According to HSE06 hybrid DFT, AlWO₄ in #12 has a calculated min. direct gap of 2.39 eV and a calculated band gap including spin-orbit coupling of 2.33 eV.
At the HSE06 hybrid DFT level, CuCdAlS₃ in #8 shows a calculated min. direct gap of 1.93 eV and a calculated band gap including spin-orbit coupling of 1.93 eV.